First-principles data

crystal & symmetry & method & bulk modulus [GPa] \\
\hline
orthorhombic FeMn$_{3}$Ge$_{2}$ & Ibam & DFT-r2SCAN & 94 \\
tetragonal Pd$_{5}$YGe & P4/mmm & DFT-r2SCAN & 147 \\
orthorhombic HgGdCsSe$_{3}$ & Cmcm & r2SCAN+rVV10 & 28 \\
rhombohedral YbTlS$_{2}$ & R-3m & DFT-r2SCAN & 48 \\